Formula & Space group & Theory & Average atomic basin volume of tantalum from Bader analysis [Å³] & Average atomic basin volume of vanadium from Bader analysis [Å³] & Average atomic basin volume of rhodium from Bader analysis [Å³] \\
\hline
TaVRh & #99 & r2SCAN meta-GGA & 15.2 & 11.5 & 18.1 \\